Simulation summary

[r2SCAN+rVV10] amorphous Ta-Si-O (cation ratio Ta:Si = 67:33) (remark: a learned potential made the glass): ion-clamped dielectric constant = 3.48, ε_s = 11.6
[DFT-r2SCAN] amorphous iron-cobalt-boron-phosphorus (48 at.% Fe, 17 at.% Co, 14 at.% B and 21 at.% P) (remark: a learned potential made the glass): mass density ρ_m = 6.91 g cm⁻³
[DFT-HSE06] amorphous Hf₂Si₂N₂O₅, Ag dopant on a Si site, mean over sites (remark: this method missed its lab check in oxides; a learned potential made the glass; only 1 of 6 sites gave a value): -1 → -2 charge transition level above the valence band top, atoms fixed in the relaxed structure of charge state -1 = 2.68 eV, vertical transition level (-1 → -2), depth below the conduction band minimum = 1.49 eV
[DFT-HSE06] amorphous Sc₂O₃, C dopant on an O site, mean over sites (remark: this method failed its lab check; a learned potential made the glass): (+/2-) transition level above the valence band = 3.37 eV, (+/2-) transition level below the conduction band = 2.12 eV